DFT results

r²SCAN+rVV10 gives glassy Ta2O5–PbO (68.1 mol% Ta2O5, 31.9 mol% PbO) (remark: a learned potential made the glass) a material density of 7.731 g/cm³, a Young's modulus (Y) of 68.0 GPa, a ⟨CN_cation⟩ of 5.69, a mean bond distance of 2.087 Å and an energy of formation of -2.84 eV atom⁻¹.
r²SCAN+rVV10 predicts that glassy TiO2–Bi2O3–PbO–TeO2 (32.4 mol% TiO2, 11.7 mol% Bi2O3, 21.2 mol% PbO, 34.6 mol% TeO2) (remark: a learned potential made the glass) has a material density of 6.420 g/cm³, a Young's modulus (Y) of 48.6 GPa, a ⟨CN_cation⟩ of 5.11, a mean bond distance of 2.174 Å and an energy of formation of -1.90 eV atom⁻¹.
r²SCAN+rVV10 predicts that amorphous Ge34Se50Te16 (remark: a learned potential made the glass) has a material density of 4.547 g/cm³, a Young's modulus (Y) of 18.7 GPa, a mean coordination number of 2.67, a mean bond distance of 2.451 Å and an energy of formation of -0.132 eV atom⁻¹.
r²SCAN+rVV10 gives glassy ZrO2–La2O3–SiO2–TiO2 (55.2 mol% ZrO2, 14.9 mol% La2O3, 16.1 mol% SiO2, 13.8 mol% TiO2) (remark: a learned potential made the glass) a material density of 5.175 g/cm³, a Young's modulus (Y) of 107 GPa, a ⟨CN_cation⟩ of 6.25, a mean bond distance of 2.189 Å and an energy of formation of -3.58 eV atom⁻¹.
r²SCAN+rVV10 gives glassy HfO2–SiO2–Y2O3–La2O3 (58.3 mol% HfO2, 27.4 mol% SiO2, 10.9 mol% Y2O3, 3.4 mol% La2O3) (remark: a learned potential made the glass) a material density of 6.849 g/cm³, a Young's modulus (Y) of 117 GPa, a ⟨CN_cation⟩ of 5.85, a mean bond distance of 2.105 Å and an energy of formation of -3.58 eV atom⁻¹.
r²SCAN+rVV10 predicts that glassy ZnO–MgO–Al2O3–Ga2O3 (56 mol% ZnO, 29.7 mol% MgO, 10.3 mol% Al2O3, 4 mol% Ga2O3) (remark: a learned potential made the glass) has a material density of 4.427 g/cm³, a Young's modulus (Y) of 109 GPa, a ⟨CN_cation⟩ of 4.30, a mean bond distance of 1.943 Å and an energy of formation of -2.26 eV atom⁻¹.
r²SCAN+rVV10 gives glassy Sb10Te85Se5 (at.%) (remark: a learned potential made the glass) a material density of 5.726 g/cm³, a Young's modulus (Y) of 19.0 GPa, a mean coordination number of 2.35, a mean bond distance of 2.841 Å and an energy of formation of 0.0876 eV atom⁻¹.
r²SCAN+rVV10 predicts that glassy SiO2–Na2O–ZrO2 (81.8 mol% SiO2, 10.5 mol% Na2O, 7.7 mol% ZrO2) (remark: a learned potential made the glass) has a material density of 2.496 g/cm³, a Young's modulus (Y) of 64.4 GPa, a ⟨CN_cation⟩ of 4.28, a mean bond distance of 1.838 Å and an energy of formation of -2.94 eV atom⁻¹.